DFT results

Task: estimate the r²SCAN+rVV10 result for the Pt(111)/w-AlN(0001)/Pt(111) capacitor in short circuit (8 cation planes thick, fcc Pt strained to fit the film, abrupt single-domain model, with 1/3 N added for each outermost cation at its top interface, polarized toward the top interface, at the interface that the polarization points toward) (remark: not checked against measurements; an electrode reconstructed).
Answer: 2D density of N(film)···Pt(electrode) close contacts 12.0 per nm², shortest distance from a film nitrogen atom to an electrode platinum atom 1.96 Å, average N–Pt contact length (N in the film, Pt in the electrode) 1.97 Å, 2D density of Al(film)···Pt(electrode) close contacts 8.0 per nm², shortest distance from a film aluminum atom to an electrode platinum atom 2.52 Å and average Al–Pt contact length (Al in the film, Pt in the electrode) 2.52 Å

Q: What does r²SCAN+rVV10 give for a shorted capacitor of wurtzite Al0.67Sc0.33N (0001) between Pt(111) electrodes (8 cation planes thick, ordered alloy with zigzag chains of the rarer cation, fcc Pt strained to fit the film, abrupt single-domain model, with Al in place of the metal of the electrode's first plane at its top interface, polarized toward the top interface, at the interface that the polarization points away from) (remark: not checked against measurements; an electrode reconstructed)?
A: The 2D density of N(film)···Pt(electrode) close contacts is 10.9 per nm², the shortest distance from a film nitrogen atom to an electrode platinum atom is 2.09 Å, the average N–Pt contact length (N in the film, Pt in the electrode) is 2.12 Å, the 2D density of Sc(film)···Pt(electrode) close contacts is 14.5 per nm², the shortest distance from a film scandium atom to an electrode platinum atom is 2.65 Å and the average Sc–Pt contact length (Sc in the film, Pt in the electrode) is 3.31 Å.